Simulation summary

r²SCAN+rVV10 predicts that rhombohedral GeSb2S4 [R-3m, #166] (under biaxial strain of -1% in the (0001) plane) has an average DOS within approximately ±0.2 eV of the Fermi level of 0.332 states/eV per atom, a strain energy per atom of 2.098 meV atom⁻¹ and an average of the two in-plane principal stresses (tension taken as positive) of -1.581 GPa.

AM05 gives FeB-type TiSi [Pnma, #62] (-1.5% strain applied along the [001] axis) an average DOS within approximately ±0.2 eV of the Fermi level of 0.282 states/eV per atom, a strain energy per atom of 3.071 meV atom⁻¹ and a uniaxial normal stress (compression negative) of -4.605 GPa.

LAK predicts that tetragonal KCuVN2 [P-4m2, #115] has an average DOS within approximately ±0.2 eV of the Fermi level of 0.148 states/eV per atom, a DOS spin polarization near EF of 99.98 % and a largest atomic spin magnetic moment of 1.116 μB.

r²SCAN+rVV10 gives HfTa2CN2 [P3m1] an average DOS within approximately ±0.2 eV of the Fermi level of 0.362 states/eV per atom.